[HISS] Pb2AuI7 (space group P-1): calculated smallest direct gap = 1.901 eV
[optB88-vdW] YRuGa5 (space group P4/mmm), Fe_Ru center, 1 in 4 (remark: doubtful: it includes the strain energy of another functional's geometry): substitution energy E_sub = 0.6 eV
[DFT-HSE06] ordered CdSe0.625Te0.375 (space group Pm), P_Se center (site 1 of 5), 1 in 10: calculated maximum gap around the Fermi energy = 1.109 eV, calculated electronic gap between occupied and empty levels = 0.000 eV
[DFT-r2SCAN] Sn5Ge3Si4 (space group P3m1), neutral V_Sn center (site 5 of 5), 36-atom cell (remark: doubtful: a label or description may not fit the structure that was computed): average nearest-neighbor outward relaxation at the defect site = -0.779 Å